At the r2SCAN+rVV10 level, a bilayer with BiOI on top of MoO3 (remark: unreliable, as it has next to no gap) shows an interface binding energy of 8.28 meV/Å², a van der Waals gap of 3.21 Å and an interface dipole energy of -0.530 eV.
According to DFT (r2SCAN), Rh deposited on ZnSe(001) has an interface energy E_int of 1.32 J/m^2.
According to r2SCAN+rVV10 with HSE06 band edges, cubic RbCl(100) grown on tetragonal Na2HgO2(001), lattice match 4 has a ΔEv (RbCl relative to Na2HgO2) of -2.27 eV and a ΔEc (RbCl relative to Na2HgO2) of 1.23 eV.
At the r2SCAN+rVV10 level, hexagonal Ti(0001) deposited on orthorhombic LaInO3(110) (remark: this method failed a lab check: work of separation) shows an interface separation energy of 3.73 J/m^2.
At the r2SCAN+rVV10 with HSE06 band edges level, scheelite-type CaZnF4(001) grown on orthorhombic AlGaN2(100) [wurtzite (11-20)] shows a ΔEv (CaZnF4 relative to AlGaN2) of -3.41 eV and a ΔEc (CaZnF4 relative to AlGaN2) of 0.0214 eV.
At the a dielectric-dependent hybrid+SOC level, β-Al0.25Ga1.75O3/β-Al1.5Ga0.5O3 on β-Al0.75Ga1.25O3(−201) shows a ΔEc (β-Al1.5Ga0.5O3 relative to β-Al0.25Ga1.75O3) of 1.07 eV, a calculated Eg(β-Al0.25Ga1.75O3) of 5.42 eV and a calculated Eg(β-Al1.5Ga0.5O3) of 6.86 eV.
At the r2SCAN+rVV10 with HSE06 band edges level, R-3c Al2O3(01-12) on I-42d CuInSe2(101) shows a ΔEv (Al2O3 relative to CuInSe2) of -3.58 eV and a ΔEc (Al2O3 relative to CuInSe2) of 3.87 eV.
At the HSE06+SOC level, Hg0.625Zn0.375S0.8125Te0.1875/Zn0.0625Cd0.9375S on Zn0.0625Cd0.9375S(001) shows a ΔEc (Zn0.0625Cd0.9375S relative to Hg0.625Zn0.375S0.8125Te0.1875) of 0.499 eV, a ΔEv (Hg0.625Zn0.375S0.8125Te0.1875 relative to Zn0.0625Cd0.9375S) of 0.767 eV, a calculated Eg(Hg0.625Zn0.375S0.8125Te0.1875) of 0.883 eV and a calculated Eg(Zn0.0625Cd0.9375S) of 2.15 eV.
At the r2SCAN+rVV10 level, antifluorite Rh2P(100) deposited on rock-salt MgO(100) (remark: this method failed a lab check: work of separation) shows an interface separation energy of 1.43 J/m^2.
According to r2SCAN+rVV10, Fm-3m Pt(100) on I4/mmm Ba3In2O6(001) (remark: this method failed a lab check: work of separation) has an interface separation energy of 1.41 J/m^2.
According to r2SCAN+rVV10, cubic SrF2(111) deposited on trigonal SrSb2O6(11-20) has an interface separation energy of 1.05 J/m^2, a minimum atom–atom distance between film and substrate of 2.02 Å and an interface dipole potential of -0.965 eV.
At the r2SCAN+rVV10 with HSE06 band edges level, monolayer ZrSe3 on MoSi2(110) (remark: the sheet didn't stay whole; this method failed a lab check: a barrier's change between two contacts, against spectra) shows an n-type barrier height of 0.241 eV and a p-type barrier height of 0.983 eV.